First-principles data

## La3CuSiS7 (P63)
HSE06 results
formation enthalpy: -1.85 eV atom⁻¹

## half-Heusler ThNiSn
r2SCAN+rVV10 results
formation enthalpy: -0.73 eV atom⁻¹